Calculated properties

r2SCAN run on Ga3Rh2Ir (P4/mmm, No. 123) finished: electron-phonon resistivity at 300 K = 14.7 uOhm cm
r2SCAN+SOC run on Mo4InGeC2 (P-6m2) finished: heat of formation = -0.08 eV per atom